Relaxed structures from a DFT study of W on Hf's site next to interstitial H in HfZrO4 (Pc)

They can include metastable forms and reference structures, such as a clean host or a free molecule. Learned potentials proposed many of the starting structures, and made any amorphous part.

A periodic cell (HHf23O96WZr24, charge -3), relaxed in HSE06:
145
Lattice="-5.2731 -10.1022 5.0861 -5.25 5.0511 -10.1482 5.2808 -5.0511 -10.1641" pbc="T T T"
Zr -0.177 -1.129 -17.802
O -1.402 -4.887 -16.497
O -1.381 0.197 -16.489
O -0.712 -2.192 -15.949
Hf 0.162 -3.887 -15.238
Hf -2.426 -1.156 -15.217
Hf -2.552 -6.362 -15.106
W -4.374 -8.609 -14.965
O -3.802 -0.155 -13.951
O -1.164 0.191 -13.966
O -3.836 -5.187 -13.909
O -1.197 -4.859 -13.948
O 0.693 -2.869 -13.428
O -4.536 -2.841 -13.404
O -1.923 -2.159 -13.406
O -1.945 -7.132 -13.206
O -4.724 -8.07 -12.978
Zr -2.841 -8.9 -12.657
Zr -5.409 -6.225 -12.665
Zr -0.144 -6.231 -12.667
Zr -2.761 -3.86 -12.675
Zr 2.483 -3.883 -12.705
Zr -0.133 -1.174 -12.698
Zr -2.792 1.229 -12.67
O 3.701 -5.037 -11.575
O -4.013 -10.328 -11.377
O -1.372 -9.937 -11.412
O -4.024 -5.232 -11.385
O 1.166 -5.207 -11.408
O -1.41 -4.843 -11.388
O -4.037 -0.159 -11.399
O -1.41 0.201 -11.428
O 1.929 -2.867 -10.879
O -3.337 -2.842 -10.863
O -5.959 -2.196 -10.911
O -0.705 -2.17 -10.879
O -3.347 2.238 -10.872
O -5.948 -7.203 -10.771
O -0.673 -7.23 -10.8
O -3.294 -7.947 -10.733
Hf 2.825 -6.201 -10.157
Hf 0.171 -3.865 -10.155
Hf -2.447 -1.149 -10.153
Hf -2.405 -11.282 -10.123
Hf 0.192 -8.955 -10.115
Hf -5.051 -8.922 -10.148
Hf -2.424 -6.238 -10.131
Hf -5.074 -3.86 -10.144
Hf -5.072 1.197 -10.117
O -3.802 -10.298 -8.871
O -1.15 -9.964 -8.86
O -3.816 -5.228 -8.872
O 1.408 -5.242 -8.897
O -6.448 -4.89 -8.924
O -1.196 -4.865 -8.872
O 4.003 -4.868 -8.904
O -3.803 -0.169 -8.869
O -6.429 0.154 -8.88
O -1.179 0.182 -8.916
O 3.353 -7.257 -8.355
O 0.719 -2.878 -8.358
O -7.116 -2.24 -8.447
O -1.915 -2.189 -8.371
O -1.882 -12.303 -8.291
O -4.56 -7.95 -8.295
O 0.716 -7.919 -8.333
O -7.206 -7.206 -8.323
O -1.921 -7.223 -8.301
O -4.545 -2.871 -8.328
O -4.573 2.172 -8.304
Zr -8.074 -3.904 -7.72
Zr 2.519 -3.889 -7.663
Zr -0.146 -1.189 -7.66
Zr -2.744 -8.956 -7.605
Zr 2.495 -8.926 -7.573
Zr -5.41 -6.244 -7.621
Zr -0.135 -6.234 -7.616
Zr -2.778 -3.866 -7.611
Zr -5.454 -1.188 -7.573
Zr -2.793 1.23 -7.602
Zr -0.031 -11.454 -7.45
O -4.048 -10.277 -6.35
O -9.278 -5.16 -6.382
O -6.638 -4.827 -6.397
O -8.77 -2.508 -6.366
O -1.418 0.153 -6.391
O 1.182 -10.166 -6.304
O -1.418 -9.957 -6.325
O -4.023 -5.249 -6.336
O 1.234 -5.221 -6.346
O -1.403 -4.854 -6.334
O -4.059 -0.197 -6.327
O -3.328 -7.916 -5.787
O 1.915 -7.861 -5.783
O -5.988 -7.217 -5.812
O -0.712 -7.228 -5.805
O -3.364 -2.852 -5.815
O 1.935 -2.876 -5.789
O -0.713 -2.197 -5.84
O -3.335 2.164 -5.753
O -0.648 -12.317 -5.665
O -6.049 -2.223 -5.732
Hf -2.412 -11.32 -5.061
Hf -5.085 -8.908 -5.1
Hf 0.167 -8.893 -5.056
Hf -2.444 -6.219 -5.078
Hf -7.736 -6.117 -5.095
Hf -5.076 -3.887 -5.078
Hf 0.191 -3.851 -5.072
Hf -2.451 -1.172 -5.085
H -7.98 -3.726 -4.75
O -1.193 0.173 -3.877
O -3.836 -10.283 -3.847
O -1.208 -9.903 -3.82
O -9.159 -5.318 -3.768
O -3.8 -5.217 -3.801
O -6.405 -4.915 -3.821
O -1.179 -4.877 -3.815
O -3.839 -0.196 -3.808
O -4.559 -7.921 -3.296
O -7.207 -7.228 -3.291
O -1.914 -7.231 -3.291
O -4.585 -2.873 -3.264
O 0.685 -2.856 -3.26
O -1.929 -2.212 -3.325
O -1.975 -12.221 -3.19
Zr -2.781 -8.928 -2.582
Zr -5.424 -6.239 -2.533
Zr -0.152 -6.215 -2.535
Zr -2.79 -3.844 -2.518
Zr -0.174 -1.127 -2.495
O -4.033 -10.309 -1.319
O -1.406 -9.916 -1.288
O -1.423 -4.87 -1.261
O -4.051 -5.251 -1.242
O -3.345 -7.917 -0.801
O -6.024 -7.293 -0.79
O -3.359 -2.854 -0.738
O -0.721 -2.21 -0.72
Hf -5.101 -8.958 -0.083
Hf -2.449 -11.296 -0.028
Hf -2.46 -6.242 -0.005
O -3.858 -10.31 1.202
O -3.774 -5.23 1.301
O -4.565 -7.925 1.591

A periodic cell (HHf23O96WZr24, charge -2, net moment 1 μB), relaxed in HSE06:
145
Lattice="-5.2731 -10.1022 5.0861 -5.25 5.0511 -10.1482 5.2808 -5.0511 -10.1641" pbc="T T T"
Zr -0.141 -1.14 -17.804
O -1.431 -4.895 -16.468
O -1.391 0.173 -16.521
O -0.71 -2.202 -15.961
Hf 0.182 -3.873 -15.225
Hf -2.43 -1.162 -15.235
Hf -2.505 -6.279 -15.142
W -4.683 -8.656 -14.864
H -4.48 -6.997 -14.478
O -3.807 -0.162 -13.96
O -1.171 0.202 -13.995
O -3.766 -5.102 -13.912
O -1.158 -4.86 -13.94
O 0.7 -2.856 -13.434
O -4.542 -2.825 -13.405
O -1.917 -2.15 -13.428
O -1.973 -7.139 -13.287
O -4.784 -8.249 -12.803
Zr -2.802 -8.9 -12.662
Zr -5.393 -6.279 -12.651
Zr -0.138 -6.225 -12.667
Zr 2.494 -3.862 -12.686
Zr -2.743 -3.828 -12.653
Zr -0.132 -1.159 -12.714
Zr -2.788 1.208 -12.691
O 3.672 -5.071 -11.583
O -3.991 -10.372 -11.374
O -1.361 -9.935 -11.425
O -4.024 -5.255 -11.39
O 1.151 -5.207 -11.398
O -1.416 -4.851 -11.384
O -4.033 -0.172 -11.404
O -1.402 0.2 -11.434
O 1.906 -2.857 -10.88
O -3.348 -2.846 -10.853
O -5.97 -2.202 -10.879
O -0.722 -2.183 -10.902
O -3.349 2.217 -10.882
O -5.966 -7.193 -10.757
O -0.688 -7.238 -10.836
O -3.272 -7.956 -10.73
Hf -2.43 -11.282 -10.159
Hf -5.045 -8.924 -10.197
Hf 2.821 -6.22 -10.162
Hf -2.441 -1.154 -10.154
Hf 0.194 -8.943 -10.144
Hf -2.426 -6.233 -10.122
Hf -5.075 -3.881 -10.145
Hf 0.168 -3.858 -10.149
Hf -5.077 1.177 -10.124
O 4.128 -4.837 -8.983
O -3.817 -10.282 -8.88
O -1.173 -9.941 -8.88
O -3.814 -5.221 -8.869
O 1.459 -5.223 -8.886
O -6.454 -4.875 -8.902
O -1.177 -4.875 -8.865
O -3.807 -0.177 -8.87
O -6.437 0.169 -8.859
O -1.177 0.175 -8.909
O -1.92 -12.292 -8.372
O 0.723 -2.869 -8.35
O -7.167 -2.203 -8.365
O -1.912 -2.192 -8.371
O -4.569 -7.936 -8.316
O 0.721 -7.911 -8.349
O -7.213 -7.203 -8.304
O -1.917 -7.218 -8.297
O 3.357 -7.225 -8.343
O -4.561 -2.871 -8.325
O -4.556 2.183 -8.33
Zr -8.082 -3.886 -7.651
Zr -0.134 -11.361 -7.566
Zr -2.774 -8.932 -7.617
Zr 2.491 -8.916 -7.587
Zr -5.416 -6.246 -7.614
Zr -0.133 -6.237 -7.599
Zr -2.781 -3.86 -7.599
Zr 2.513 -3.873 -7.648
Zr -5.44 -1.195 -7.569
Zr -0.144 -1.187 -7.636
Zr -2.789 1.206 -7.601
O -6.69 -4.855 -6.357
O -1.413 0.161 -6.375
O -4.041 -10.285 -6.345
O 1.191 -10.257 -6.306
O -1.419 -9.935 -6.336
O -4.045 -5.238 -6.333
O 1.227 -5.217 -6.34
O -9.359 -5.141 -6.28
O -1.413 -4.861 -6.327
O -4.062 -0.188 -6.327
O -8.641 -2.754 -6.032
O -0.736 -12.401 -5.895
O -3.341 -7.91 -5.798
O 1.907 -7.878 -5.811
O -5.982 -7.228 -5.793
O -0.71 -7.234 -5.794
O 1.935 -2.866 -5.802
O -3.361 -2.847 -5.81
O -0.714 -2.2 -5.837
O -3.332 2.159 -5.779
O -6.015 -2.198 -5.73
Hf -2.405 -11.315 -5.085
Hf -5.076 -8.919 -5.084
Hf 0.185 -8.909 -5.052
Hf -7.733 -6.191 -5.084
Hf -2.448 -6.227 -5.075
Hf -5.089 -3.878 -5.071
Hf 0.184 -3.853 -5.064
Hf -2.445 -1.17 -5.07
O -1.178 0.177 -3.858
O -3.815 -10.285 -3.832
O -1.168 -9.949 -3.825
O -9.104 -5.273 -3.758
O -3.821 -5.223 -3.804
O -6.46 -4.873 -3.829
O -1.19 -4.885 -3.806
O -3.816 -0.183 -3.794
O -4.556 -7.925 -3.281
O -7.199 -7.23 -3.286
O -1.922 -7.246 -3.286
O -4.588 -2.875 -3.259
O 0.691 -2.86 -3.265
O -1.921 -2.221 -3.324
O -1.941 -12.254 -3.237
Zr -2.775 -8.934 -2.562
Zr -5.427 -6.229 -2.544
Zr -0.158 -6.223 -2.526
Zr -2.786 -3.855 -2.525
Zr -0.172 -1.135 -2.478
O -4.039 -10.299 -1.281
O -1.399 -9.938 -1.293
O -4.046 -5.255 -1.25
O -1.427 -4.878 -1.248
O -3.335 -7.926 -0.763
O -6.003 -7.278 -0.779
O -3.363 -2.853 -0.745
O -0.726 -2.231 -0.716
Hf -2.462 -11.283 0.003
Hf -5.097 -8.937 -0.039
Hf -2.466 -6.245 0.012
O -3.855 -10.302 1.265
O -3.801 -5.21 1.286
O -4.552 -7.895 1.676

A periodic cell (HHf23O96WZr24, charge -1, net moment 2 μB), relaxed in HSE06:
145
Lattice="-5.2731 -10.1022 5.0861 -5.25 5.0511 -10.1482 5.2808 -5.0511 -10.1641" pbc="T T T"
Zr -0.147 -1.168 -17.784
O -1.403 -4.871 -16.492
O -1.381 0.189 -16.519
O -0.705 -2.191 -15.946
Hf -2.438 -6.194 -15.226
Hf 0.203 -3.859 -15.231
Hf -2.427 -1.158 -15.226
W -4.691 -8.82 -15.011
O -1.192 -4.845 -13.967
O -3.809 -0.172 -13.958
O -1.166 0.19 -13.978
O -3.834 -5.247 -13.948
O -1.934 -7.176 -13.379
O -4.543 -2.868 -13.41
O 0.712 -2.857 -13.438
O -1.924 -2.164 -13.41
O -4.625 -7.962 -13.148
Zr -2.772 -8.924 -12.668
Zr -0.153 -6.236 -12.681
Zr -2.774 -3.86 -12.678
Zr 2.487 -3.885 -12.697
Zr -0.135 -1.174 -12.697
Zr -2.785 1.2 -12.686
Zr -5.428 -6.189 -12.637
O 3.728 -5.016 -11.559
O -4.014 -10.299 -11.387
O -1.389 -9.927 -11.397
O -4.038 -5.219 -11.391
O 1.169 -5.219 -11.412
O -1.421 -4.864 -11.405
O -4.033 -0.17 -11.41
O -1.4 0.196 -11.429
O -0.699 -7.253 -10.866
O 1.927 -2.868 -10.882
O -3.341 -2.847 -10.875
O -5.964 -2.191 -10.886
O -0.704 -2.185 -10.891
O -3.34 2.211 -10.874
O -3.306 -7.921 -10.82
O -5.961 -7.217 -10.802
Hf 2.831 -6.209 -10.176
Hf 0.182 -3.866 -10.153
Hf -2.439 -1.165 -10.161
Hf -2.408 -11.285 -10.11
Hf -5.045 -8.917 -10.147
Hf 0.19 -8.946 -10.124
Hf -2.429 -6.236 -10.132
Hf -5.076 -3.858 -10.132
Hf -5.075 1.18 -10.132
O 4.159 -4.809 -8.979
O -3.795 -10.278 -8.87
O -3.806 -5.223 -8.87
O 1.474 -5.215 -8.894
O -6.446 -4.88 -8.883
O -1.17 -4.882 -8.878
O -3.81 -0.192 -8.88
O -6.441 0.177 -8.875
O -1.184 0.174 -8.908
O -1.135 -9.969 -8.846
O 0.733 -7.899 -8.357
O 3.356 -7.199 -8.353
O 0.723 -2.87 -8.357
O -7.147 -2.205 -8.394
O -1.913 -2.197 -8.372
O -1.883 -12.302 -8.295
O -4.54 -7.927 -8.321
O -7.194 -7.218 -8.314
O -1.903 -7.245 -8.333
O -4.548 -2.867 -8.333
O -4.571 2.14 -8.303
Zr -8.066 -3.872 -7.667
Zr -2.74 -8.948 -7.591
Zr 2.485 -8.89 -7.611
Zr -5.407 -6.244 -7.608
Zr -0.132 -6.228 -7.607
Zr -2.776 -3.863 -7.601
Zr 2.516 -3.862 -7.638
Zr -5.418 -1.182 -7.605
Zr -0.148 -1.19 -7.639
Zr -2.788 1.197 -7.609
Zr -0.056 -11.419 -7.481
O -1.416 0.16 -6.375
O -4.041 -10.286 -6.341
O 1.215 -10.178 -6.329
O -1.404 -9.98 -6.308
O -9.303 -5.162 -6.331
O -4.047 -5.237 -6.328
O 1.227 -5.218 -6.344
O -1.414 -4.87 -6.335
O -6.689 -4.831 -6.334
O -4.054 -0.187 -6.332
O -8.784 -2.57 -6.154
O -3.334 -7.916 -5.794
O 1.913 -7.868 -5.797
O -5.979 -7.227 -5.796
O -0.723 -7.247 -5.816
O -3.372 -2.852 -5.81
O 1.93 -2.868 -5.797
O -6.034 -2.205 -5.777
O -0.723 -2.207 -5.836
O -3.328 2.181 -5.77
O -0.674 -12.374 -5.675
Hf -5.079 -8.927 -5.085
Hf 0.167 -8.903 -5.062
Hf -7.714 -6.208 -5.075
Hf -2.455 -6.224 -5.07
Hf -5.09 -3.877 -5.066
Hf 0.183 -3.86 -5.069
Hf -2.451 -1.177 -5.079
Hf -2.432 -11.322 -5.049
H -8.308 -3.616 -4.497
O -1.189 0.17 -3.864
O -3.834 -10.283 -3.827
O -1.205 -9.9 -3.796
O -3.825 -5.223 -3.8
O -6.456 -4.89 -3.79
O -1.189 -4.881 -3.812
O -3.837 -0.191 -3.806
O -9.154 -5.381 -3.739
O -4.557 -7.922 -3.284
O -7.191 -7.244 -3.281
O -1.92 -7.232 -3.281
O -4.576 -2.87 -3.268
O 0.699 -2.861 -3.27
O -1.921 -2.209 -3.312
O -1.958 -12.228 -3.197
Zr -2.789 -8.921 -2.555
Zr -5.42 -6.246 -2.523
Zr -0.156 -6.227 -2.532
Zr -2.79 -3.853 -2.523
Zr -0.174 -1.149 -2.51
O -4.041 -10.303 -1.285
O -1.421 -9.908 -1.251
O -1.422 -4.875 -1.261
O -4.056 -5.239 -1.244
O -3.352 -7.907 -0.772
O -6.006 -7.273 -0.762
O -3.353 -2.851 -0.734
O -0.713 -2.215 -0.725
Hf -2.458 -11.292 0.005
Hf -5.098 -8.948 -0.05
Hf -2.465 -6.233 0.001
O -3.844 -10.295 1.252
O -3.788 -5.22 1.295
O -4.557 -7.919 1.66

A periodic cell (HHf23O96WZr24, net moment 1 μB), relaxed in HSE06:
145
Lattice="-5.2731 -10.1022 5.0861 -5.25 5.0511 -10.1482 5.2808 -5.0511 -10.1641" pbc="T T T"
Zr -0.13 -1.162 -17.794
O -1.392 -4.868 -16.484
O -1.391 0.181 -16.513
O -0.699 -2.19 -15.97
Hf -2.432 -6.223 -15.21
Hf 0.197 -3.865 -15.23
Hf -2.431 -1.174 -15.233
O -3.803 -5.217 -13.956
O -1.174 -4.88 -13.963
O -3.807 -0.174 -13.959
O -1.172 0.175 -13.974
O -4.561 -7.916 -13.585
O -1.916 -7.229 -13.412
O -4.543 -2.863 -13.422
O 0.733 -2.866 -13.426
O -1.905 -2.185 -13.433
Zr -2.78 -8.921 -12.717
Zr -5.401 -6.254 -12.7
Zr -0.133 -6.238 -12.685
Zr -2.773 -3.859 -12.679
Zr 2.495 -3.866 -12.685
Zr -0.138 -1.185 -12.69
Zr -2.771 1.182 -12.68
O -4.031 -10.279 -11.433
O -1.414 -9.907 -11.419
O -4.042 -5.231 -11.419
O 1.234 -5.232 -11.418
O -1.404 -4.869 -11.415
O 3.866 -4.89 -11.384
O -4.04 -0.196 -11.41
O -1.398 0.17 -11.423
O -3.373 -7.883 -10.949
O -5.981 -7.253 -10.887
O -0.713 -7.24 -10.878
O -3.344 -2.858 -10.875
O 1.924 -2.86 -10.881
O -5.983 -2.2 -10.866
O -0.711 -2.199 -10.886
O -3.317 2.143 -10.852
Hf -2.435 -11.278 -10.153
Hf -5.074 -8.926 -10.152
Hf -2.45 -6.23 -10.161
Hf 0.188 -3.874 -10.151
Hf 0.191 -8.916 -10.146
Hf 2.82 -6.231 -10.144
Hf -5.083 -3.878 -10.148
Hf -2.445 -1.177 -10.147
Hf -5.075 1.165 -10.139
O -3.807 -10.274 -8.894
O -1.17 -9.935 -8.88
O -3.82 -5.231 -8.886
O 1.452 -5.219 -8.887
O -6.459 -4.876 -8.88
O -1.19 -4.875 -8.886
O 4.105 -4.816 -8.936
O -3.818 -0.183 -8.874
O -6.446 0.171 -8.865
O -1.188 0.179 -8.886
O -4.543 -7.916 -8.365
O -1.919 -7.245 -8.367
O 3.35 -7.206 -8.351
O 0.708 -2.866 -8.351
O -1.898 -12.29 -8.331
O 0.722 -7.901 -8.35
O -7.184 -7.235 -8.341
O -4.549 -2.873 -8.341
O -7.171 -2.199 -8.32
O -1.917 -2.183 -8.347
O -4.553 2.188 -8.343
Zr -0.142 -11.282 -7.597
Zr -2.776 -8.918 -7.602
Zr 2.498 -8.906 -7.605
Zr -5.41 -6.232 -7.611
Zr -0.148 -6.23 -7.611
Zr -8.066 -3.864 -7.573
Zr -2.781 -3.866 -7.609
Zr 2.488 -3.853 -7.616
Zr -5.408 -1.191 -7.594
Zr -0.15 -1.184 -7.606
Zr -2.784 1.186 -7.602
O -4.039 -10.286 -6.34
O 1.236 -10.296 -6.335
O -1.404 -9.929 -6.331
O -9.246 -5.371 -6.257
O -4.036 -5.235 -6.335
O 1.225 -5.232 -6.341
O -6.658 -4.872 -6.338
O -1.408 -4.866 -6.333
O -4.043 -0.176 -6.327
O -1.412 0.181 -6.335
O -3.348 -7.907 -5.809
O 1.916 -7.907 -5.804
O -5.976 -7.257 -5.81
O -0.719 -7.251 -5.814
O 1.915 -2.858 -5.797
O -3.352 -2.848 -5.803
O -5.987 -2.194 -5.785
O -0.716 -2.193 -5.797
O -3.347 2.197 -5.792
O -0.714 -12.284 -5.715
O -8.581 -2.91 -5.744
W 0.229 -14.02 -5.162
Hf -2.444 -11.294 -5.056
Hf -5.079 -8.935 -5.07
Hf 0.184 -8.924 -5.071
Hf -7.694 -6.257 -5.063
Hf -2.45 -6.228 -5.071
Hf -5.08 -3.875 -5.07
Hf 0.185 -3.875 -5.07
Hf -2.448 -1.175 -5.065
O -3.831 -10.277 -3.803
O -1.181 -9.925 -3.802
O -9.128 -5.208 -3.832
O -3.823 -5.224 -3.801
O -6.464 -4.877 -3.805
O -1.192 -4.872 -3.8
O -3.82 -0.174 -3.798
O -1.183 0.197 -3.79
O -4.563 -7.913 -3.283
O -1.922 -7.242 -3.286
O -4.561 -2.869 -3.267
O 0.708 -2.861 -3.265
O -1.924 -2.177 -3.263
O -1.953 -12.251 -3.223
O -7.203 -7.224 -3.247
Zr -2.782 -8.921 -2.538
Zr -5.417 -6.236 -2.523
Zr -0.164 -6.24 -2.524
Zr -2.787 -3.867 -2.518
Zr -0.159 -1.189 -2.519
O -1.415 -9.925 -1.262
O -4.046 -10.289 -1.245
O -4.063 -5.23 -1.245
O -1.436 -4.888 -1.246
O -3.355 -7.9 -0.779
O -6.002 -7.247 -0.741
O -3.365 -2.848 -0.728
O -0.733 -2.22 -0.727
Hf -2.459 -11.275 0.009
Hf -5.084 -8.91 -0.002
Hf -2.48 -6.246 0.032
O -3.847 -10.251 1.304
O -3.816 -5.181 1.283
O -4.485 -7.781 1.651
H -5.054 -8.711 3.367

A periodic cell (HHf23O96WZr24, charge +1, net moment 2 μB), relaxed in HSE06:
145
Lattice="-5.2731 -10.1022 5.0861 -5.25 5.0511 -10.1482 5.2808 -5.0511 -10.1641" pbc="T T T"
Zr -0.129 -1.2 -17.75
O -1.359 -4.84 -16.465
O -1.395 0.182 -16.491
O -0.69 -2.18 -15.947
W -2.354 -6.088 -15.152
Hf 0.232 -3.853 -15.234
Hf -2.438 -1.174 -15.223
O -1.195 -4.83 -13.963
O -3.814 -0.174 -13.96
O -1.178 0.185 -13.963
O -3.8 -5.235 -13.949
O -1.93 -7.195 -13.502
O -4.561 -7.944 -13.398
O -4.543 -2.87 -13.424
O 0.732 -2.861 -13.425
O -1.914 -2.165 -13.414
Zr -2.781 -8.905 -12.669
Zr -5.397 -6.242 -12.679
Zr -0.129 -6.228 -12.685
Zr 2.497 -3.862 -12.686
Zr -2.777 -3.843 -12.667
Zr -0.137 -1.176 -12.686
Zr -2.775 1.186 -12.688
O -4.024 -10.278 -11.417
O -1.401 -9.92 -11.417
O -4.036 -5.224 -11.408
O 1.225 -5.234 -11.417
O -1.399 -4.868 -11.418
O 3.846 -4.879 -11.405
O -4.029 -0.177 -11.41
O -1.392 0.198 -11.411
O -3.344 -7.896 -10.886
O -5.975 -7.252 -10.874
O -0.722 -7.26 -10.918
O 1.942 -2.858 -10.879
O -3.345 -2.849 -10.867
O -5.975 -2.196 -10.881
O -0.705 -2.19 -10.883
O -3.354 2.21 -10.887
Hf 0.187 -8.929 -10.156
Hf -2.432 -11.273 -10.144
Hf -5.076 -8.93 -10.146
Hf -2.442 -6.22 -10.147
Hf 2.808 -6.248 -10.146
Hf -5.074 -3.868 -10.145
Hf 0.19 -3.87 -10.149
Hf -2.437 -1.167 -10.147
Hf -5.078 1.169 -10.136
O -3.813 -10.273 -8.885
O -1.182 -9.927 -8.888
O -3.821 -5.227 -8.881
O 1.444 -5.234 -8.886
O -6.462 -4.881 -8.887
O -1.184 -4.877 -8.886
O 4.068 -4.895 -8.88
O -3.818 -0.176 -8.882
O -6.453 0.163 -8.859
O -1.182 0.18 -8.883
O 0.718 -7.928 -8.351
O -1.912 -7.24 -8.359
O 0.714 -2.869 -8.353
O -7.176 -2.207 -8.351
O -1.897 -12.286 -8.342
O -4.547 -7.914 -8.344
O -7.187 -7.226 -8.336
O 3.351 -7.248 -8.348
O -4.56 -2.874 -8.33
O -1.921 -2.182 -8.35
O -4.546 2.181 -8.339
Zr -8.034 -3.923 -7.727
Zr -0.129 -11.287 -7.615
Zr -2.769 -8.92 -7.605
Zr 2.489 -8.929 -7.608
Zr -5.405 -6.247 -7.6
Zr -0.147 -6.245 -7.604
Zr -2.779 -3.866 -7.607
Zr 2.476 -3.872 -7.61
Zr -5.421 -1.197 -7.581
Zr -0.146 -1.19 -7.612
Zr -2.774 1.179 -7.611
O -4.026 -10.283 -6.336
O 1.302 -10.338 -6.307
O -1.371 -9.931 -6.344
O -9.315 -5.162 -6.34
O -4.05 -5.226 -6.333
O 1.219 -5.236 -6.338
O -1.415 -4.875 -6.334
O -6.712 -4.816 -6.321
O -4.026 -0.178 -6.335
O -1.402 0.188 -6.331
O -0.658 -12.308 -5.801
O -3.348 -7.906 -5.807
O 1.92 -7.91 -5.813
O -0.716 -7.258 -5.8
O -5.978 -7.224 -5.792
O 1.907 -2.864 -5.815
O -3.359 -2.842 -5.802
O -0.723 -2.197 -5.807
O -3.339 2.204 -5.805
O -8.521 -2.843 -5.684
O -6.01 -2.158 -5.749
H -7.788 -3.402 -5.384
Hf -2.435 -11.277 -5.068
Hf -5.074 -8.923 -5.066
Hf 0.205 -8.936 -5.073
Hf -7.718 -6.241 -5.059
Hf -2.448 -6.235 -5.066
Hf -5.059 -3.86 -5.058
Hf 0.172 -3.878 -5.072
Hf -2.445 -1.172 -5.066
Hf 0.109 -14.013 -5.036
O -3.815 -10.276 -3.815
O -1.181 -9.931 -3.81
O -9.089 -5.218 -3.805
O -3.831 -5.218 -3.806
O -1.198 -4.874 -3.802
O -6.47 -4.845 -3.804
O -3.831 -0.172 -3.801
O -1.191 0.178 -3.796
O -1.919 -12.298 -3.28
O -4.556 -7.914 -3.264
O -7.19 -7.227 -3.269
O -1.929 -7.23 -3.263
O -4.559 -2.862 -3.255
O 0.701 -2.868 -3.273
O -1.928 -2.181 -3.263
Zr -2.783 -8.919 -2.527
Zr -5.423 -6.228 -2.531
Zr -0.154 -6.235 -2.531
Zr -2.783 -3.87 -2.523
Zr -0.159 -1.193 -2.52
O -4.052 -10.284 -1.271
O -1.416 -9.928 -1.264
O -4.047 -5.239 -1.254
O -1.412 -4.866 -1.249
O -3.351 -7.924 -0.7
O -5.982 -7.241 -0.72
O -3.361 -2.864 -0.718
O -0.721 -2.191 -0.715
Hf -2.455 -11.304 -0.018
Hf -5.103 -8.93 -0.002
Hf -2.456 -6.234 0.009
O -3.846 -10.311 1.239
O -3.838 -5.238 1.282
O -4.544 -7.936 1.836
